Simulation summary

Au2Y in I4/mmm
functional: r2SCAN
mean atomic volume: 20.9 Å3/atom